Calculated properties

At the RPBE//r²SCAN+rVV10 level, the reaction 1/2 S2(g) → S(surface) on S-covered Nb(110) at a coverage of 19.6 S atoms/nm², starting from the clean surface (0.92 nm^2 surface supercell) (remark: r2SCAN+rVV10 missed its lab check; a rebuilt layer, which a real surface needn't reach) shows a coverage-averaged reaction energy, 0 → this coverage of -2.54 eV and a mean ΔE_rxn from 13.0 nm⁻² up to this coverage of -2.09 eV.

According to HSE06, S on O's site next to interstitial Cu in monoclinic HfO2 (P21/c) (charge +2, spin 1/2, on the O site with 3 Hf at a mean 2.08 Å, about C1 symmetry, nucleus: O with 3 Hf at 2.08 to 2.10 Å, 4.67 Å from the atom with the most spin) has a principal component of A(¹⁷O) with the smallest absolute value of -3.07 MHz, a ¹⁷O A-tensor eigenvalue of intermediate magnitude of -3.14 MHz, a ¹⁷O principal hyperfine coupling constant (largest in magnitude) of -9.61 MHz and an A_iso^core(¹⁷O) of 1.74 MHz.

According to DD-r²SCAN, a missing gallium atom in zinc-blende gallium antimonide (ground-state configuration in each charge state) (remark: not checked against measurements) has an isotropic elastic dipole in charge state -3 with the Fermi level at the VBM (positive for lattice expansion) of -6.7 eV.

At the LAK on r²SCAN geometries level, GaN (P63mc) at a doping level of 1.2×10²¹ cm⁻³ (2.78% substitution of N by As) (periodic dopants in the neutral charge state, lattice vectors of the r2SCAN-relaxed undoped host, spin-orbit effects omitted) (remark: not checked against measurements; the valence band edge is ill-defined) shows a calculated VBM-referenced mean energy of the in-gap impurity band (IB) of 0.25 eV, a calculated in-gap impurity band minimum (energy above the VBM) of 0.04 eV, a calculated upper edge of the dopant-induced band in the gap with respect to the valence-band maximum of 0.54 eV, an electron filling of the in-gap dopant band of 100 %, a dopant (As) contribution to the in-gap defect band of 22 % and a fraction of the in-gap impurity band localized on the nearest neighbors of As of 16 %.

At the RPBE level, Cu (Fm-3m) (in tension along [211], other stresses relaxed) (remark: past the first instability in r2SCAN) shows a true tensile stress σ at ε = 10% of 9.51 GPa, a true tensile stress σ at ε = 12.5% of 10.6 GPa, a true tensile stress σ at ε = 15% of 11.3 GPa, a true tensile stress σ at ε = 17.5% of 11.7 GPa, a true tensile stress σ at ε = 20% of 11.8 GPa and a true tensile stress σ at ε = 22.5% of 11.6 GPa.

At the HISS level, an O vacancy near the interface of HfO2 on GaAs(110) (3.2 Å into the amorphous HfO2 from interface 1, the upper (110) face of GaAs against HfO2, at a site bonded to 4 Hf, Fermi level at the VBM of GaAs, against O2 molecules) (remark: one site in one model; a lower structure may be missing; not checked against measurements) shows a formation energy for a defect charge of +2 of 5.57 eV.

At the BEEF-vdW on rev-vdW-DF2 geometries level, an ordered monolayer of the carboxylic acid C12H25NO2 (R-COOH → RCOO* + H*, R = 11-aminoundecyl, H* on a surface anion) on rutile TiO2, clean (110) surface (remark: not checked against measurements; sensitive to the slab's thickness; a small difference, which magnifies errors; at one density or more, not every molecule is bonded to the surface; at one density or more, protons moved, so the layer isn't quite the equation's product) shows a grafting energy per additional molecule between grafting densities of 3.49 and 5.23 nm⁻² (negative = favourable) of -1.1 eV.

At the transition-state theory with Eckart tunneling on r²SCAN-D4//ωB97X-D3(BJ) level, the gas-phase protolysis Pt(CH3)2CpF + HF → Pt(CH3)CpF2 + CH4 (remark: the same calculation in ωB97M-V missed its lab check on rates; part of the path wasn't followed, so the barrier may be higher) shows a log₁₀ of the second-order rate constant (cm³ molecule⁻¹ s⁻¹) in the infinite-pressure limit at 100 °C of -30.3, a log₁₀ of the second-order rate constant (cm³ molecule⁻¹ s⁻¹) in the infinite-pressure limit at 200 °C of -26.6, a log₁₀ of the second-order rate constant (cm³ molecule⁻¹ s⁻¹) in the infinite-pressure limit at 300 °C of -24.2 and a log₁₀ of the second-order rate constant (cm³ molecule⁻¹ s⁻¹) in the infinite-pressure limit at 400 °C of -22.4.

According to ωB97M-V//ωB97X-D3(BJ), the gas-phase abstraction Cu(hfac)(vtms) + OH → Cu(Si(CH2)(CH3)2(CHCH2))(hfac) + H2O (hfac: hexafluoroacetylacetonate, vtms: vinyltrimethylsilane, SiC5H12) (remark: this method missed its lab check on transition metals' reaction enthalpies) has a ΔH_rxn at 298 K of -65.6 kJ/mol, a Gibbs free energy change for the reaction at 100 °C and 1 bar of -70.0 kJ/mol, a Gibbs free energy change for the reaction at 200 °C and 1 bar of -71.2 kJ/mol, a Gibbs free energy change for the reaction at 300 °C and 1 bar of -72.5 kJ/mol and a Gibbs free energy change for the reaction at 400 °C and 1 bar of -73.6 kJ/mol.

At the rev-vdW-DF2 level, AlH(CH3)2 on Al/Ni-terminated NiAl(110) at an EtCp precoverage of 3.0 per nm² (cell cross-section 1.64 nm^2) (remark: this method missed its lab check on clean surfaces) shows an adsorbate binding energy (negative = attractive) of -1.26 eV.

According to r²SCAN+rVV10, the reaction Al(C2H5)* + F* + Zn(C2H5)2(g) → Al(C2H5)2* + ZnF(C2H5)(g) at a top Al atom (originally bonded to 5 F) on (11-20) surface of α-AlF3 (1.39 nm^2 surface supercell) (remark: not checked against measurements; a state may be metastable) has a ΔE_rxn for the ligand-uptake step of 2.15 eV.

At the ωB97M(2) with measured sublimation enthalpies level, the reaction Pt(acac)2(g) + 2 BH3(g) → Pt(s) + 2 BH2OC(CH3)(CHC(CH3)(O))(g) + H2(g) (acac: acetylacetonate) (remark: the same calculation in ωB97M-V missed its lab check) shows a reaction enthalpy at 298 K of -5.03 eV.

At the RPBE//rev-vdW-DF2 level, Ir(C2H4)2Cp adsorbed on Ir(111) precovered with 5.0 O per nm² (cell cross-section 1.61 nm^2) (remark: the same calculation in rev-vdW-DF2 missed its lab check on clean surfaces) shows a formation energy (against Ir(C2H4)2Cp(g)) of 0.26 eV and an E_ads − E_ads(clean surface), positive if weaker of -0.07 eV.

At the rev-vdW-DF2 level, an antiparallel bilayer of GaSe-type InTe in AbbA CbbC stacking (sites lettered from the bottom, anions in capitals) (remark: not checked against measurements) shows a rigid-layer shear mode frequency of 13.9 cm⁻¹ and a rigid-layer breathing mode frequency of 19.2 cm⁻¹.

According to r²SCAN+rVV10//rev-vdW-DF2, the reaction HfF* → Hf* + F* on Si-terminated HfSi(210) (axes b < c < a) (remark: this method puts whole depositions too far uphill) has a reaction energy with each species adsorbed separately of 1.10 eV.

At the LAK on r²SCAN geometries level, an O atom (bonded to 1 In and 2 Ga at 1.81 to 2.30 Å) in amorphous multicomponent oxide with In, Ga and Zn cations in a mole ratio of 1:2:1 (pristine structure from quench run 6) (remark: such values missed their lab check; a learned potential made the glass) shows a ¹⁷O C_Q of 4.79 MHz.

At the HSE06-D3(BJ)//r²SCAN+rVV10 level, the reaction GeCl4(g) → GeCl3* + Cl* (dissociative adsorption) at two top atoms that face each other across a trough (bare Si and bare Si) on otherwise H-covered Si(110) (1.25 nm² cell) (remark: not checked against measurements) shows a pre-reaction adsorption energy, negative when bound of -0.51 eV and an E(product) − E(separated reactants) of -3.16 eV.

At the HISS level, an As dangling bond (backed by two Ga and one In) with added Cl near the interface of Al2O3 on In0.5Ga0.5As(110) (0.6 Å into the In0.5Ga0.5As from interface 1, the upper (110) face of In0.5Ga0.5As against Al2O3) (remark: one site in one model; shallow levels aren't counted; a lower structure may be missing; the passivant doesn't stay bonded at the defect; the defect moves or rebonds away from this site; its depth differs with its charge) shows an equilibrium trap charge state with the Fermi level at Ev of In0.5Ga0.5As of 0.00 e and a lowest-energy charge state with the Fermi level at the In0.5Ga0.5As CBM of -2 e.

According to r²SCAN+rVV10, the reaction O-H* + SiHMe3 → O-SiMe3* + H2 (first ligand exchange) on α-cristobalite SiO2(101) surface with 4.9 single silanol groups/nm² (slab area 1.63 nm² per cell) has a calculated thin-slab band gap including surface states before the reaction of 6.71 eV, a calculated band gap Eg of the thin slab with surface states at the transition-state geometry of 5.79 eV and a calculated band gap of the thin slab after the reaction step (surface states included, any gas-phase product removed) of 6.02 eV.

At the r2SCAN level, the silicon-hafnium pair (Si_Ge–Hf_Ge) in alpha-quartz germanium dioxide (P3_121) (charge 0, C1 symmetry, local vibrational mode: the 7th highest of 9, in a phonon gap) (remark: its lab check passed, but had no case like this) shows a change in harmonic wavenumber when the defect's silicon-28 atom is replaced by silicon-30 of -2.5 cm⁻¹.

At the r2SCAN level, the oxygen-yttrium pair (O_i–Y_La) in A-type lanthanum oxide (charge state -2, 4-fold coordinated O site, C1 symmetry) (remark: the structure may be metastable in r2SCAN) shows an O–Y bond length at the defect of 2.210 Å and a net integrated spin magnetization of 0 μB.

According to G0W0@ωB97X-D3(BJ)//ωB97X-D3(BJ), gaseous GeMe2(OH)2 (name: dihydroxydimethylgermane) has a vertical ionization energy from occupied level 7 (counted from the HOMO, degenerate levels as one) of 14.7 eV, a vertical ionization energy from occupied level 8 (counted from the HOMO, degenerate levels as one) of 16.8 eV and a vertical ionization energy from occupied level 9 (counted from the HOMO, degenerate levels as one) of 18.2 eV.

At the G0W0 from r²SCAN + r²SCAN relaxation energies level, Ti on Al's site in InAlP2 (P-4m2) (remark: less sure for a partly filled d or f shell; not converged with the cell's size; not checked against measurements) shows a trap level Et − Ev (+/0) of 1.17 eV.

According to LDA, the AcBbA BcCaB to AcBbA CaAbC sliding transition in a bilayer of α-In2Se3-type In2S3 with the fourfold sides facing (under +2% biaxial strain, stacking listed bottom to top, anions in uppercase) (remark: not checked against measurements; a layer's own planes slip at some shifts, so it may keep its form only by symmetry) has a shear domain wall energy γDW from the Frenkel-Kontorova model of 0.771 eV/nm, an EDW (tensile wall, FK model) of 1.374 eV/nm and a tensile soliton width (Frenkel-Kontorova model) of 5.55 nm.